We ran LAK on Ag1 Sb3 Zr5 [P63/mcm] (r2SCAN-relaxed structure) and found that its ballistic-limit conductance per cross-sectional area, current crossing the (0001) plane is 0.389 ×10¹⁵ S/m², its ballistic-limit conductance per cross-sectional area, current crossing the (10-10) plane is 0.213 ×10¹⁵ S/m², its ballistic-limit conductance per cross-sectional area, current crossing the (11-20) plane is 0.215 ×10¹⁵ S/m² and its ballistic-limit conductance per cross-sectional area, current crossing the (10-11) plane is 0.345 ×10¹⁵ S/m².